| formula | case | theory | remark | result |
|---|---|---|---|---|
| amorphous InGaZnO4 (cooled at 3 K/ps) | O atom (bonded to 1 In, 1 Ga and 2 Zn at 1.96 to 2.21 Å), defect-free, quenched sample 7 | LAK on r2SCAN geometries | such values missed their lab check; a learned potential made the glass | ¹⁷O NMR quadrupolar coupling parameter C_Q -2.20 MHz |
| methylated amorphous SiO2 (a model of SiOCH), with 2.8 Si-CH3 and 1.4 OH per nm² | tricarbonyl(trimethylenemethane)ruthenium adsorbed on a full inhibitor layer of pivalic acid (bound by tBuCOOH + OH* → C5H9O2* + H2O; 0.7 per nm²), 1.45 nm² cell, gas at 10 Pa | transition-state theory on optB88-vdW//r2SCAN+rVV10 | not checked against measurements; one patch of a glass that a learned potential made; the slab may have a lower form; with estimated vibrations | base-10 logarithm of the equilibrium fractional coverage of the intact adsorbate at 250 °C, without reactions -7.2 |